| Compound | System | Method | Remark | Relaxation volume (charge 0) [Å³] |
|---|---|---|---|---|
| α-alumina | defect pair of lanthanum incorporated on the aluminum sublattice and calcium incorporated on the aluminum sublattice, in its lowest form at each charge | HSE06 | not checked against measurements | 28.4 |